Simulation summary

r2SCAN+rVV10 run on single Sb adatom on a freestanding 1T-PtS2 monolayer (remark: not checked against measurements) finished: formation energy when neutral (from solid Sb) = 1.72 eV
HSE06 run on monoclinic ZrO2, V_O–V_Zr complex, lowest-energy configuration for each charge state (remark: the supercell may bias an open shell's anisotropy; not checked against measurements) finished: lowest principal value of the elastic dipole (positive if it expands the crystal) (charge -3, Fermi level at the valence band top) = 0.0 eV, middle principal value of the elastic dipole (positive if it expands the crystal) (charge -3, Fermi level at the valence band top) = 2.5 eV, highest principal value of the elastic dipole (positive if it expands the crystal) (charge -3, Fermi level at the valence band top) = 14.8 eV
harmonic transition-state theory on RPBE//rev-vdW-DF2 run on surface reaction CH(ads) + O(ads) → OH(ads) + C(ads) on Ir(111) finished: log10 of the forward rate constant in s⁻¹ (200 °C, per site at unit coverages) = -6.4, log10 of the forward rate constant in s⁻¹ (300 °C, per site at unit coverages) = -2.9, log10 of the forward rate constant in s⁻¹ (400 °C, per site at unit coverages) = -0.5, log10 of the backward rate constant in s⁻¹ (300 °C, per site at unit coverages) = 3.4
transition-state theory on r2SCAN+rVV10 run on Ru(0001) with 1.0 Cl per nm² on its terrace, etch step *RuO3 + *Cl → RuO3Cl(g) (the Ru is an adatom, and takes Cl from the terrace), 1.01 nm² cell (remark: not checked against measurements; a higher saddle may lie on the way; a lower path may exist; a structure isn't fully relaxed; the products lie above the transition state) finished: log10 of the rate constant of crossing the barrier in s⁻¹ (25 °C) = -4.2, log10 of the rate constant of crossing the barrier in s⁻¹ (250 °C) = 3.3, log10 of the rate constant of crossing the barrier in s⁻¹ (600 °C) = 7.4